Formula; Case; Method; Remark; Result
HfS2 (P-3m1) with As on 1.04% of the S sites (3.1×10²⁰ cm⁻³); bulk layered crystal, periodic array of neutral dopants, at the undoped r2SCAN+rVV10 lattice, no spin-orbit coupling; r2SCAN on r2SCAN+rVV10 geometries; "not checked against measurements; the valence band edge is ill-defined"; "computed mean energy of the lowest minority-spin impurity band in the gap (above the valence band edge) 0.13 eV; computed bottom of the lowest minority-spin impurity band in the gap (above the valence band edge) 0.01 eV; computed top of the lowest minority-spin impurity band in the gap (above the valence band edge) 0.25 eV; filling of the lowest minority-spin impurity band in the gap 100 %; share on As of the lowest minority-spin impurity band in the gap 26 %; share on As's neighbors of the lowest minority-spin impurity band in the gap 16 %"
P63mc phase of GaN incorporating 2.7×10²¹ Sn atoms per cm³ in place of 6.25% of its N atoms; periodic array of neutral dopants, at the undoped r2SCAN lattice, no spin-orbit coupling; LAK on r2SCAN geometries; not checked against measurements; "computed mean energy of the lowest minority-spin impurity band in the gap (above the valence band edge) 1.13 eV; computed bottom of the lowest minority-spin impurity band in the gap (above the valence band edge) 0.58 eV; computed top of the lowest minority-spin impurity band in the gap (above the valence band edge) 1.40 eV; filling of the lowest minority-spin impurity band in the gap 100 %; share on Sn of the lowest minority-spin impurity band in the gap 36 %; share on Sn's neighbors of the lowest minority-spin impurity band in the gap 31 %"